Simulation summary

We ran DFT-r2SCAN on Mg3CuGa3 in C2/m and found that its total magnetic moment per atom is 0.00 μB per atom. We ran r2SCAN+U+rVV10 on nickel(II) metavanadate in C2/c and found that its calculated minimum vertical gap between the valence and conduction bands is 2.92 eV. We ran DFT-r2SCAN on the (10-12) surface plane of W2GaC in P63/mmc and found that its WF is 4.22 eV. When the (20-21) surface plane of Gd3Mg3In2Pb in P-62m is calculated with r2SCAN+rVV10, the γ_surf is 1.10 J/m².